DFT results

ZrBr [No. 166] by r2SCAN+rVV10 → plasmonic quality factor −ε1/ε2 at 1550 nm 0.00, power reflection coefficient at 1550 nm 35 %, polarization contrast in reflectance at 1550 nm 6 points